Compound, Symmetry, Case, Functional, Remark, Result
La₄N₂O₃, #12, "neutral O-site vacancy (V(O)) (6-fold site), 45-atom host supercell", DFT (PBEsol), doubtful, net spin moment of the cell 0.250 μB; largest spin moment on one atom 0.009 μB
HfPd14Ag, P4/mmm, "neutral Pd vacancy (site 3 of 5), 32-atom cell", r2SCAN meta-GGA, -, mean outward shift of the defect site's first shell of neighbours -0.032 Å; largest shift of a host atom 0.043 Å
ordered Sn₀.₃₇₅Ge₀.₆₂₅Se₀.₁₂₅Te₀.₈₇₅, #1, -, HSE12, -, calculated widest gap near the Fermi level 0.656 eV; calculated gap between filled and empty levels 0.656 eV
In₄Al₃PAs₆, #160, "Hg at the In position (Hg(In)) (site 1 of 4), on 1 of 12 sublattice sites", r2SCAN+rVV10, -, calculated gap between filled and empty levels 0.000 eV
Au₃Ag, #65, "neutral Ag-site vacancy (V(Ag)), 32-atom supercell, Au-rich conditions", HSE06 hybrid DFT, doubtful: it includes the strain energy of another functional's geometry, formation energy 0.54 eV
RhTeBr, #12, "atomically thin sheet, 3 ML", r2SCAN+D3(BJ), -, electron affinity 4.46 eV
(100) Y₂Cu₂Ga surface, #65, d_slab = 8.1 Å, r2SCAN meta-GGA, -, density of states within about 0.2 eV of the Fermi level 0.791 states/eV per atom
(112̄0) Mn₂ZnC surface, #166, d_slab = 8.4 Å, HISS, doubtful, work function 4.14 eV
Ti₄MnSe₈, #119, "neutral Se-site vacancy (V(Se)) (4-fold site), 26-atom host supercell", r2SCAN meta-GGA, -, density of states within about 0.4 eV of the Fermi level 0.400 states/eV per atom; spin polarisation near the Fermi level 65.53 %; net spin moment of the cell 15.94 μB; largest spin moment on one atom 4.425 μB
BaPt₄Al₆, #187, "neutral Al-site vacancy (V(Al)) (12-fold site), supercell size: 33 atoms, reference: pure elements", DFT (PBEsol), -, formation energy 2.19 eV
HfRh2Al5, I4/mmm, "neutral Rh vacancy, 40-atom cell, from the pure elements", HSE06 hybrid DFT, doubtful: it includes the strain energy of another functional's geometry, formation energy 2.51 eV
Ti₂Pd₂In, #127, -, r2SCAN+SOC, -, calculated band gap 0.00 eV